DFT results

HSE06 on r2SCAN geometries (VASP) predicts that C on Si's site at the single Shockley stacking fault (3,1) on (0001) in SiC (space group P6₃mc, #186) (4H polytype, Zhdanov notation read towards the Si face, charge state 0) (remark: not checked against measurements) has an E_seg (site nearest the SF plane vs. bulk k site, negative = bound) of 0.021 eV and a segregation energy at the most favorable site near the fault (relative to the bulk cubic site, negative if bound) of -0.009 eV.
ωB97M-V//ωB97X-D3(BJ) predicts that gaseous Mo(MeCp)(NO) (name: (methylcyclopentadienyl)(nitrosyl)molybdenum) (remark: not checked against measurements; spin-contaminated) has a vertical detachment energy (VDE) of the anion of 1.48 eV.